When Tl₂TaNbS₅O (No. 47) (at p = 2 GPa) is calculated with DFT-PBEsol (remark: doubtful), the density of states at the Fermi level is 0.217 states/eV per atom.
When Ag6TeSe5 (P3m1) (-0.75% uniaxial strain along [0001]) is calculated with DFT-PBEsol, the volume is 25 Å³/atom.
When Ti₂Si₃C₅ (No. 160) is calculated with SevenNet-l3i5+D3(BJ) (machine-learned potential), the lowest optical phonon at the zone centre (negative if imaginary) is 54.43 cm⁻¹.
We ran DFT-r2SCAN on ordered Ge₀.₂₅Si₀.₇₅ (No. 156) and found that its mean electron effective mass is 0.28 m_e.